Computed values

According to r2SCAN meta-GGA, orthorhombic barium aluminate (BaAl2O4) (space group Ama2) has an a of 8.807 Å, a b lattice parameter of 9.123 Å and a c of 5.171 Å.